Calculated properties

Ba4PtAg2 (P-1), neutral Ag vacancy (V_Ag), 35-atom supercell, referenced to the pure elements by DFT-PBEsol => ΔEf 0.55 eV
FeCo4Ga3 (P4/mmm), neutral Ga vacancy (8-fold site), 32-atom cell, from the pure elements by r2SCAN+rVV10 => ΔEf 2.44 eV